compound	system	functional	remark	isotropic ¹⁴N hyperfine coupling a [MHz]	axial ¹⁴N hyperfine coupling b (A∥ = a + 2b) [MHz]
β-silicon nitride	N-on-Si antisite (N_{Si}), charge 0, spin 1/2, about C1 symmetry, nucleus: N with 3 N at 1.41 to 1.44 Å, part of the defect and with the most spin	r2SCAN on HSE06 geometries	in a test radical the isotropic part was over 25% off the all-electron value	122	28.4